Simulation summary

RhPSe in No. 29 by r²SCAN → G 101 GPa, Young's modulus 249 GPa, Poisson's ratio ν 0.23, mass density 7.13 g cm⁻³, inverse volume compressibility 154 GPa, universal anisotropy index A^U 0.29 [measured: RhPSe (pyrite type, P213): density = 7.26 g/cm³ (298 K, ordered, X-ray density)]